Calculations on the removal of one surface atom as SrCl2(g) on TiO2-terminated (001) surface of tetragonal SrTiO3, bare before adsorbing 14.9 HCl per nm² (1.21 nm² cell) with RPBE//r2SCAN+rVV10 (remark: not checked against measurements; a rebuilt layer, which a real surface needn't reach; an upper bound) yield a removal energy (at the easiest site found, with any ligands taken from the surface) of 2.01 eV. Calculations on the removal of one surface atom as SiI4(g) on Si(110):H (one H per top Si atom) after 4.8 nm⁻² of the H is displaced by I (1.25 nm² cell) with rev-vdW-DF2//r2SCAN+rVV10 (remark: not checked against measurements; an upper bound) yield a removal energy (at the easiest site found, with any ligands taken from the surface) of 5.62 eV. With r2SCAN+rVV10, we obtain for the removal of one surface atom as CF4(g) on 4H polytype SiC(11-20), adsorbed F coverage 7.5 nm⁻² on the initially clean surface (1.07 nm² cell) (remark: not checked against measurements; an upper bound) a removal energy (at the easiest site found, with any ligands taken from the surface) of 9.84 eV. With HSE06//r2SCAN+rVV10, we obtain for the removal of one surface atom as GeI2(g) on clean p(2×2)-reconstructed Ge(100) surface with asymmetric (buckled) dimers after uptake of 6.3 I atoms/nm² (1.28 nm² cell) (remark: not checked against measurements; an upper bound) a removal energy (at the easiest site found, with any ligands taken from the surface) of 2.76 eV. With rev-vdW-DF2//r2SCAN+rVV10, we obtain for the removal of one surface atom as NH3(g) on GaN(10-10) passivated by one NH2 on each outermost Ga and one H on each outermost N, with 1.0 HF per nm² adsorbed (0.99 nm² cell) (remark: not checked against measurements; an upper bound) a removal energy (at the easiest site found, with any ligands taken from the surface) of 0.37 eV. Calculations on the removal of one surface atom as CBr4(g) on diamond(100)-(2×1), with one H on each dimer atom, after replacing 4.0 H per nm² by Br (1.01 nm² cell) with HSE06//r2SCAN+rVV10 (remark: not checked against measurements; an upper bound) yield a removal energy (at the easiest site found, with any ligands taken from the surface) of 12.00 eV. With rev-vdW-DF2//r2SCAN+rVV10, we obtain for the removal of one surface atom as TaO2(g) on initially bare cubic TaN(100), after adsorbing 15.6 O per nm² (0.77 nm² cell) (remark: not checked against measurements; a rebuilt layer, which a real surface needn't reach; an upper bound; r2SCAN+rVV10's magnetism here may be an artefact; the slab may be too thin; the starting surface has a lower form) a removal energy (at the easiest site found, with any ligands taken from the surface) of 7.76 eV. Calculations on the removal of one surface atom as RuI4(g) on ruthenium (10-10) surface, bare before adsorption, with 8.7 × 10¹⁴ I atoms/cm² adsorbed (0.92 nm² cell) with r2SCAN+rVV10 (remark: not checked against measurements; an upper bound; its electronic state is in doubt; r2SCAN+rVV10's magnetism here may be an artefact) yield a removal energy (at the easiest site found, with any ligands taken from the surface) of 7.68 eV.